Within r2SCAN-L, Hf4IrAu in No. 123 is found to have a density of states within about 0.2 eV of the Fermi level of 0.504 states/eV per atom. CeAgGe in P63mc was studied in GAM (remark: doubtful: it relaxed to a cell whose proportions differ from the given one's by over 8%), where its net moment equals 0.4 μB per atom. MgHfCu2Ga2 in No. 164 was studied in PBEsol, where its resistivity at 300 K equals 13 μΩ cm. Within r2SCAN, Ag2InGaSe2Te2 in C2 (+3% biaxial strain in the (001) plane, other dimensions held) is found to have an energy relative to the unstrained cell of 16.12 meV/atom and a mean in-plane stress, positive in tension of 2.732 GPa.